First-principles data

With PBEsol ΔSCF on r2SCAN+rVV10 geometries, we obtain for a surface S atom (bonded to 3 Zn, and to Hf of the adsorbate; 1.7 Å below the adsorbate-free surface's top heavy atom) beside the adsorbed product of the step S-H* + HfCl4 → S-HfCl3* + HCl on zinc-blende ZnS(110), with one H2S for each top Zn, a third of them split into SH and H (adsorbed at a surface density of 0.82 × 10¹⁴ per cm²) (remark: its lab check passed, but had no case like this; the surface is metastable, as it has a lower form; the product may have lower forms) a S 2p3/2 binding energy (referenced to the vacuum level of the adsorbate-free surface, calibrated to one measured line) of 166.64 eV and a sulfur 2p3/2 core-electron binding energy shift (ΔCEBE) from the same level in the substrate of 0.17 eV.